Calculated properties

PBEsol on HSE06 geometries gives an interstitial H atom paired with a substitutional Si impurity at the Hf site in monoclinic HfO2 in #14 (charge 0, spin 1/2, about C1 symmetry, nucleus: O with 1 Si at 1.64 Å and 2 Hf at 2.11 to 2.21 Å, 1.64 Å from the atom with the most spin) (remark: this charge is never the stable one) an isotropic part of the ¹⁷O hyperfine tensor of -41.3 MHz, an A_dip(¹⁷O) (A∥ = A_iso + 2A_dip) of -8.13 MHz, a C_Q(¹⁷O) of -2.96 MHz and a net spin within the atom's Voronoi cell of 0.049 electrons.